Computed values

We ran DFT (r2SCAN) on AlCa2Si [P21/m, No. 11] and found that its average net Bader charge per Ca atom is 1.35 e, its average net Bader charge per Al atom is -0.26 e and its average net Bader charge per Si atom is -2.44 e. When Au4AgSc5 [P4/mmm, No. 123] is calculated with DFT (r2SCAN), the modulus of rigidity is 40.8 GPa, the elastic modulus is 109 GPa, the negative ratio of transverse to axial strain is 0.33, the mass density is 9.55 g/cm3, the bulk modulus under hydrostatic loading is 110 GPa and the A_U is 0.55. We ran r2SCAN+rVV10 on C18H6Ca3O12 [R-3] and found that its principal EFG component V_zz at the H site is 2.81 ×10²¹ V/m², its asymmetry parameter of the electric field gradient at H is 0.01, its magnitude of the H quadrupole coupling constant is 0.194 MHz and its highest H NQR frequency is 0.146 MHz. We ran DFT (r2SCAN) on In3Pt2RhMg3 [P-62m, No. 189] and found that its reflectance at 450 nm is 60 %, its reflectance at 550 nm is 64 %, its reflectance at 633 nm is 70 % and its reflectance at 650 nm is 71 %. We ran r2SCAN+rVV10 shifted to the HSE06 gap on OsAgTlCl6 [C2, No. 5] and found that its n_∞ is 2.18, its ε_∞ is 4.77, its refractive index at a wavelength of 589 nm is 2.60, its birefringence Δn at long wavelengths is 0.061, its birefringence at 589 nm is 0.507 and its direct optical absorption onset E_onset at 1 μm⁻¹ is 1.48 eV. We ran DFT (r2SCAN) on Zn5Rh2 [Pbam, No. 55] and found that its lightness (L*) is 76, its CIELAB a* is 1, its b* (CIELAB color) is 13 and its CIELAB chroma C* is 13. When LaKCs2F6 [P21/c, No. 14] is calculated with DFT (r2SCAN), the occupation n_5p per Cs atom is 5.9, the normalized first moment of the occupied Cs 5p projected density of states about the VBM is -4.67 eV, the occupation n_3p per K atom is 6.0, the normalized first moment of the occupied K 3p projected density of states about the VBM is -9.02 eV, the occupation n_5d per La atom is 1.0 and the normalized first moment of the occupied La 5d projected density of states about the VBM is -1.16 eV. When Pd5Fe4 [I4/mmm, No. 139] is calculated with DFT (r2SCAN), the minimum Fe–Fe interatomic distance is 2.57 Å and the minimum Fe–Pd interatomic distance is 2.61 Å.